TM predicts that RuRhPtAl$_3$ [No. 38] (+1.5% isotropic strain within the (001) plane) has a density of states within about 0.2 eV of the Fermi level of 0.229 states/eV per atom. vdW-DF-C09 predicts that Ir3Pt [P4/mmm] has a density of states within about 0.2 eV of the Fermi level of 1.026 states/eV per atom and a mean Fermi velocity of 5.032 10⁵ m/s. TM predicts that MgLaScCd [No. 216] (+2% [100] uniaxial strain) has a density of states within about 0.2 eV of the Fermi level of 1.175 states/eV per atom, a mean Fermi velocity of 2.490 10⁵ m/s, an energy relative to the unstrained cell of 1.613 meV/atom and a uniaxial stress, positive in tension of 1.202 GPa. HSE gives SrCuAsF [No. 129] (sheared by +2.25% between the [100] and [001] axes) a density of states within about 0.2 eV of the Fermi level of 0.297 states/eV per atom, an energy relative to the unstrained cell of 1.141 meV/atom and a shear stress of 0.890 GPa. rMS-RPBEl gives Nb$_2$Ni [No. 140] a density of states within about 0.2 eV of the Fermi level of 1.151 states/eV per atom. LAK predicts that Sc$_2$N [No. 164] has a density of states within about 0.2 eV of the Fermi level of 0.886 states/eV per atom and a mean Fermi velocity of 2.488 10⁵ m/s. LAK gives ordered ScTe$_{0.5}$S$_{0.5}$ [No. 194] (fixed Y$_2$TeS cell) a density of states within about 0.2 eV of the Fermi level of 0.491 states/eV per atom. HSEsol+SOC predicts that Hf$_2$TaSe$_4$Te$_2$ [No. 156] (-1% [1$\bar{1}$00] uniaxial strain) has a density of states within about 0.2 eV of the Fermi level of 0.304 states/eV per atom. r2SCAN-L gives In$_4$BiSb$_3$ [No. 107] (pressurized to 1.5 GPa) a density of states within about 0.2 eV of the Fermi level of 0.290 states/eV per atom. r²SCAN predicts that orthorhombic PtSi (+2% uniaxial deformation along [001], cell otherwise fixed) has a density of states within about 0.2 eV of the Fermi level of 0.242 states/eV per atom, an energy relative to the unstrained cell of 5.705 meV/atom and a uniaxial stress, positive in tension of 5.729 GPa. r²SCAN predicts that ordered Cs$_{0.5}$K$_{0.5}$AlPb [No. 99] (fixed CsKIn$_2$Pb$_2$ cell) (remark: doubtful) has a density of states within about 0.2 eV of the Fermi level of 0.318 states/eV per atom. r2SCAN-L gives HfNi4 [I4/m] (on the lattice of TaNi4) a density of states within about 0.2 eV of the Fermi level of 1.044 states/eV per atom.